Simulation summary

A defect pair of Mg incorporated on the Al sublattice and Sc incorporated on the Al sublattice (Mg(Al)–Sc(Al)) in AlN (aluminum nitride) (charge -1, atom: Sc with 4 N at 2.00 to 2.09 Å, part of the defect) was studied in HSE06 ΔSCF on r2SCAN geometries (remark: such values missed their lab check, which had only other elements), where its Sc 2p core-level binding energy shift relative to substitutional Sc on the Al site in charge state 0 equals -0.67 eV.